DFT results

InGaZnO4 (amorphous, quench rate = 3 K/ps), Zn atom (neighbours O at 1.90, 1.93, 2.02 and 2.09 Å; nearest metal Zn at 2.88 Å; 2.78 Å from the defect) at interstitial H (charge 0; as H on metal; nearest metals Zn at 1.8 Å, Ga at 2.7 Å, Zn at 2.8 Å, Ga at 3.1 Å and Ga at 3.2 Å) by r2SCAN (remark: a learned potential made the glass; the isotropic part lacks core polarization; this form is never the stable one in HSE06) => isotropic ⁶⁷Zn hyperfine coupling constant -5.6 MHz, zinc-67 principal hyperfine parameter A of smallest magnitude -4.8 MHz, intermediate-magnitude ⁶⁷Zn A-tensor principal component -5.8 MHz, largest-magnitude principal value of the ⁶⁷Zn hyperfine tensor -6.3 MHz